[transition-state theory on ωB97M-V//r²SCAN+rVV10] amorphous Si₃N₄, surface groups: 4.3 NH₂/nm² + 4.3 NH/nm², HfCl4 adsorbed on a full inhibitor layer of benzoic acid (bound by PhCOOH + NH2* → C7H5O2* + NH3; 4.3 per nm²), 1.16 nm² surface unit cell (remark: not checked against measurements; one patch of a glass that a learned potential made; the slab has a lower form; with estimated vibrations): log10 of the rate constant of molecular desorption in s⁻¹ (150 °C) = 12.0, log10 of the rate constant of molecular desorption in s⁻¹ (250 °C) = 12.9
[transition-state theory on optB88-vdW//r²SCAN+rVV10] OH-terminated amorphous SiO₂ (4.1 OH nm⁻²), HfI4 adsorbed on a full inhibitor layer of trimethoxy(propyl)silane (bound by Si(nPr)(OMe)3 + H* → SiC5H13O2* + CH4O; 2.8 per nm²), 1.45 nm² surface unit cell (remark: not checked against measurements; one patch of a glass that a learned potential made; the slab has a lower form; with estimated vibrations): log10 of the rate constant of molecular desorption in s⁻¹ (150 °C) = 11.1, log10 of the rate constant of molecular desorption in s⁻¹ (250 °C) = 12.4
[transition-state theory on optB88-vdW//r²SCAN+rVV10] bare (0001) face of ruthenium, (1,3-cyclohexadiene)(p-cymene)ruthenium adsorbed on a full inhibitor layer of acetic acid (bound by AcOH → C2H3O2* + ½ H2; 7.6 per nm²), 1.57 nm² surface unit cell (remark: not checked against measurements; with estimated vibrations): log10 of the rate constant of molecular desorption in s⁻¹ (150 °C) = 11.4, log10 of the rate constant of molecular desorption in s⁻¹ (250 °C) = 12.8
[transition-state theory on rev-vdW-DF2//r²SCAN+rVV10] bare (110) face of tungsten, Mo(CO)6 adsorbed on a full inhibitor layer of butylphosphonic acid (bound by BuPO3H2 → PC4H10O3* + ½ H2; 5.4 per nm²), 1.48 nm² surface unit cell (remark: not checked against measurements; with estimated vibrations): log10 of the rate constant of molecular desorption in s⁻¹ (150 °C) = 12.6
[transition-state theory on optB88-vdW//r²SCAN+rVV10] OH-terminated amorphous HfO₂ (6.7 OH nm⁻²), tetrakis(dimethylamido)hafnium adsorbed on a full inhibitor layer of 1,2,4-triazole (bound by triazole + OH* → C2H2N3* + H2O; 4.2 per nm²), less one molecule per cell,, 1.19 nm² surface unit cell (remark: not checked against measurements; one patch of a glass that a learned potential made; with estimated vibrations): log10 of the rate constant of molecular desorption in s⁻¹ (150 °C) = 11.0
[transition-state theory on rev-vdW-DF2//r²SCAN+rVV10] OH-terminated amorphous Al₂O₃ (7.2 OH nm⁻²), tetrakis(dimethylamido)hafnium adsorbed on a full inhibitor layer of (dimethylamino)trimethylsilane (bound by SiMe3(NMe2) + H* → SiC3H9* + C2H7N; 2.7 per nm²), 1.11 nm² surface unit cell (remark: not checked against measurements; one patch of a glass that a learned potential made; the slab has a lower form; with estimated vibrations): log10 of the rate constant of molecular desorption in s⁻¹ (150 °C) = 12.2